Crystal  Symmetry  Case  Method  Remark  Result
tetragonal PbTiO3  P4mm  Ge on Pb's site, with the pure elements as reservoirs  rev-vdW-DF2 with HSE06 band edges  not checked against measurements  formation energy with the Fermi level at midgap 0.42 eV; thermodynamically stable charge state at EF = E_VBM + Eg/2 0.00 e
wurtzite cadmium monosulfide  -  substitutional chlorine impurity at the sulfur site, with the pure elements as reservoirs  HSE06  not checked against measurements  formation energy with the Fermi level at midgap -0.68 eV; thermodynamically stable charge state at EF = E_VBM + Eg/2 1 e; formation energy in the +1 charge state with the Fermi level at the valence band maximum -1.79 eV